First-principles data

monoclinic hafnia [P2₁/c, monoclinic], Nb_Hf defect, charge 0, spin 1/2, about C1 symmetry, nucleus: O with 1 Nb at 2.16 Å and 3 Hf at 2.16 to 2.26 Å, 2.16 Å from the atom with the most spin by DD-PBE0 on HSE06 geometries -> isotropic hyperfine parameter a for ¹⁷O 1.49 MHz, ¹⁷O anisotropic HFCC A_aniso (A∥ = A_iso + 2A_aniso) -3.79 MHz, ¹⁷O quadrupolar coupling constant CQ -1.10 MHz, Voronoi atomic spin population ρ 0.033 electrons
corundum (aluminum oxide), Irᵢ defect, charge 0, spin 1/2, about C1 symmetry, nucleus: O with 3 Al at 1.84 to 1.88 Å and 1 Ir at 2.01 Å, 2.01 Å from the atom with the most spin by HSE06 (remark: this charge is never the stable one) -> isotropic hyperfine parameter a for ¹⁷O -27.2 MHz, ¹⁷O anisotropic HFCC A_aniso (A∥ = A_iso + 2A_aniso) -11.0 MHz, ¹⁷O quadrupolar coupling constant CQ -4.03 MHz, electric field gradient asymmetry parameter 0.25, Voronoi atomic spin population ρ 0.058 electrons, l = 0 projected spin population in the atom's PAW sphere 0.003 electrons
monoclinic zirconium dioxide [P2₁/c, monoclinic], (Si_Zr + Sr_Zr) complex, charge -1, spin 1/2, about C1 symmetry, nucleus: O with 1 Si at 1.69 Å, 1 Zr at 2.18 Å and 1 Sr at 2.56 Å, 2.11 Å from the atom with the most spin by DD-PBE0 on HSE06 geometries (remark: this charge is never the stable one) -> isotropic hyperfine parameter a for ¹⁷O -81.4 MHz, ¹⁷O anisotropic HFCC A_aniso (A∥ = A_iso + 2A_aniso) -50.8 MHz, ¹⁷O quadrupolar coupling constant CQ 5.55 MHz, Voronoi atomic spin population ρ 0.303 electrons
β-gallium(III) oxide, (Al_Ga + Ca_Ga) complex, charge 0, spin 1/2, on the Ga site with 6 O at a mean 2.00 Å and the Ga site with 6 O at a mean 2.00 Å, about C1 symmetry, nucleus: O with 1 Ga at 1.92 Å, 1 Al at 1.96 Å and 1 Ca at 2.32 Å, with the most spin by r2SCAN on HSE06 geometries (remark: in a test radical the isotropic part was over 25% off the all-electron value) -> isotropic hyperfine parameter a for ¹⁷O -86.6 MHz, ¹⁷O anisotropic HFCC A_aniso (A∥ = A_iso + 2A_aniso) -105 MHz